Calculated properties

Calculations on the Σ17(410) Cu GB with C_Cu at the tight site with r2SCAN (CP2K, on a learned potential's structure) yield a resistance-area product of 0.504 fΩ m².